According to DFT-r2SCAN, orthorhombic platinum monogermanide has a ħω_p of 4.51 eV, a root mean square (RMS) electron velocity on the Fermi surface of 7.34 ×10⁵ m/s, an electrical resistivity times electron MFP of 18.6 ×10⁻¹⁶ Ω m², a lowest plasma frequency ωp of 4.23 eV, a maximum plasma energy ħω_p of 4.90 eV and an electrical resistivity times electron mean free path (ρ·λ) for transport along the best axis of 16.5 ×10⁻¹⁶ Ω m².
At the r²SCAN+rVV10 shifted to the HSE06 gap level, C13H10N2O6 (P-1) shows a direct-transition absorption onset at α = 1 × 10⁴ cm⁻¹ of 3.42 eV, a computed absorption onset relative to the band gap of 0.23 eV, a direct-transition absorption onset at α = 10 × 10⁴ cm⁻¹ of 3.53 eV, a coefficient of direct absorption for 589 nm light of 0.00 per μm and a theoretical maximum power conversion efficiency of a 0.5 μm thick solar cell from direct absorption of 1.7 %.
According to DFT-r2SCAN, zinc germanium nitride (ZnGeN2) (P21/c, #14) has a closest Ge–N contact distance of 1.85 angstrom and a closest Zn–N contact distance of 1.98 angstrom.
According to DFT-r2SCAN, Mg2Ni3Ga (P63/mmc, #194) has a real part of the dielectric function at 633 nm of -10 and an imaginary part of the dielectric function at 633 nm of 16.